Computed values

Formula & Space group & Case & Theory & Result \\
\hline
monoclinic Ga8Se5S3 & Cm, monoclinic & -3.6% biaxial strain in the (100) plane, other dimensions held & SevenNet-l3i5+D3(BJ) (machine-learned potential) & E_strained − E_unstrained 27.74 meV/atom; mean biaxial stress (tension positive) -5.760 GPa \\
monoclinic In3GaN4 & Pm, monoclinic & -0.75% biaxial strain in the (001) plane & GGA-PBE & E_strained − E_unstrained 1.307 meV/atom; mean biaxial stress (tension positive) -1.758 GPa \\
orthorhombic NiWMo2 & Cmm2, orthorhombic & +1.6% uniaxial strain along [100], other dimensions held & PET-OMAD-S (machine-learned potential) & E_strained − E_unstrained 4.300 meV/atom; uniaxial stress (tension positive) 5.997 GPa \\
orthorhombic NaTiSSe & Pmm2, orthorhombic & +1% biaxial strain in the (001) plane & PET-OMat-S (machine-learned potential) & E_strained − E_unstrained 0.631 meV/atom; mean biaxial stress (tension positive) 0.375 GPa \\
InGa3N4 & Cm & +3% biaxial strain in the (100) plane & PET-OMAD-S+D3(BJ) (machine-learned potential) & E_strained − E_unstrained 23.24 meV/atom; mean biaxial stress (tension positive) 9.653 GPa \\
TiMoCN & P3m1 & -2.4% biaxial strain in the (10-10) plane & PET-OMAD-S (machine-learned potential) & E_strained − E_unstrained 23.63 meV/atom; mean biaxial stress (tension positive) -16.32 GPa \\
vacancy-ordered double perovskite cesium zirconium iodide & - & -0.8% biaxial strain in the (001) plane & GGA-PBEsol & E_strained − E_unstrained 0.306 meV/atom; mean biaxial stress (tension positive) -0.144 GPa \\
PtNi5 & Cmmm & +1% uniaxial strain along [001] & MACE-MPA-0 (machine-learned potential) & E_strained − E_unstrained 0.589 meV/atom; uniaxial stress (tension positive) 1.624 GPa \\
rocksalt magnesium oxide & - & -1.6% biaxial strain in the (111) plane & GGA-PBE & E_strained − E_unstrained 6.381 meV/atom; mean biaxial stress (tension positive) -6.523 GPa \\
Ta2Nb2CN3 & P3m1 & +0.5% biaxial strain in the (0001) plane & PET-OMat-S (machine-learned potential) & E_strained − E_unstrained 1.022 meV/atom; mean biaxial stress (tension positive) 3.039 GPa \\
tetragonal BTO & P4mm, tetragonal & +1.6% biaxial strain in the (100) plane & GGA-PBEsol & E_strained − E_unstrained 4.577 meV/atom; mean biaxial stress (tension positive) 3.439 GPa \\
tetragonal Co3Pt2Cu3 & P4mm, tetragonal & -2% biaxial strain in the (001) plane & SevenNet-l3i5 (machine-learned potential) & E_strained − E_unstrained 7.128 meV/atom; mean biaxial stress (tension positive) -4.654 GPa \\